PET-OMat-S (machine-learned potential) predicts that a tin dopant on a magnesium site in Mg3Zr4 [#176] (1/12 substitution) has a substitutional energy of -1.05 eV.
AM05 predicts that a cadmium dopant on a zinc site in Zn2Si3O8 [#12] (1/6 substitution) (remark: doubtful: it includes the strain energy of another functional's geometry) has a substitutional energy of 1.57 eV.
r2SCAN+D4 predicts that a selenium dopant on a bromine site (site 1 of 3) in K2CuBr3 [#62] (1/24 substitution) has a substitutional energy of 2.30 eV.
MACE-MPA-0 (machine-learned potential) gives a lead dopant on a scandium site in wolframite-type scandium orthotantalate (1/4 substitution) a substitutional energy of 7.24 eV.
DFT-PBEsol predicts that a nickel dopant on a silicon site in Heusler Co2FeSi (1/8 substitution) has a substitutional energy of 0.96 eV.
DFT-PBEsol predicts that a hafnium dopant on a calcium site in CaY3 [#194] (1/6 substitution) has a substitutional energy of -0.11 eV.
SCAN+rVV10 predicts that a ruthenium dopant on a rhodium site in RhTe6I3 [#167] (1/4 substitution) (remark: doubtful: it includes the strain energy of another functional's geometry) has a substitutional energy of 1.28 eV.
MACE-MPA-0 (machine-learned potential) gives a cadmium dopant on a manganese site in orthorhombic MnAl6 (1/6 substitution) a substitutional energy of 3.04 eV.
DFT-HSE06 gives F substituting for O (next to 1 Rh) in Ba3CaRh2O9 [P-3m1] (1 in 18) (remark: doubtful: the cell isn't fully relaxed) a substitutional energy of -3.12 eV.
MACE-MPA-0 (machine-learned potential) gives a gold dopant on a cobalt site (4-fold site) in dicobalt phosphide [#189] (1/18 substitution) a substitutional energy of 2.49 eV.
DFT-HSE06 gives an indium dopant on a mercury site (next to 1 Se and 3 Te) in ordered Cd0.25Hg0.75Se0.25Te0.75 [#38] (1/12 substitution) (remark: doubtful: it includes the strain energy of another functional's geometry) a substitutional energy of 0.08 eV.
DFT-HSE06 gives a hafnium dopant on a zirconium site in ZrTa2Si2 [#127] (1/6 substitution) (remark: doubtful: it includes the strain energy of another functional's geometry) a substitutional energy of 0.02 eV.